With DFT-PBEsol, we obtain for Sc8As4Se3 in C2/m a formation enthalpy of -1.45 eV atom⁻¹. With r²SCAN+rVV10, we obtain for ordered Mg0.5Hg0.5S in P-4m2 a formation enthalpy of -0.91 eV atom⁻¹. With DFT-r2SCAN, we obtain for MgZr(BO3)2 in R-3 a formation enthalpy of -3.04 eV atom⁻¹. With B3LYP, we obtain for MnSn15O32 in Fmmm a formation enthalpy of -1.66 eV atom⁻¹. Calculations on La2Pd3Al2 in Cmcm with DFT-r2SCAN yield a formation enthalpy of -0.88 eV atom⁻¹. Calculations on La2Cu7Ga3 in P2/m with DFT-r2SCAN yield a formation enthalpy of -0.34 eV atom⁻¹. Experiment gives P2Te2O9 (Cc) a formation enthalpy of -2264.4 kJ/mol (298 K). Calculations on P2Te2O9 in Cc with r²SCAN+rVV10 yield a formation enthalpy of -1.81 eV atom⁻¹. Calculations on La4Bi2O in I4/mmm with r²SCAN+rVV10 yield a formation enthalpy of -1.61 eV atom⁻¹. Calculations on NaMg4Pd5 in P4/mmm with DFT-PBEsol yield a formation enthalpy of -0.56 eV atom⁻¹. Calculations on Ba24Bi15PaO64 in R3m with DFT-r2SCAN yield a formation enthalpy of -2.00 eV atom⁻¹. Calculations on Hf2SiSe2 in R-3m with r²SCAN+rVV10 yield a formation enthalpy of -1.14 eV atom⁻¹. Calculations on LaPtAl4 in Cmcm with r²SCAN+rVV10 yield a formation enthalpy of -0.78 eV atom⁻¹. With DFT-r2SCAN, we obtain for Hf3C2Cl2 in R-3m (no spin) a formation enthalpy of -1.52 eV atom⁻¹. With DFT-r2SCAN, we obtain for Li2ZnGeTe4 in I-4 a formation enthalpy of -0.62 eV atom⁻¹. Calculations on C15 HfW2 in Fd-3m with DFT-r2SCAN yield a formation enthalpy of -0.17 eV atom⁻¹. Calculations on Nb4CoGe in P4/mcc with DFT-r2SCAN yield a formation enthalpy of -0.27 eV atom⁻¹.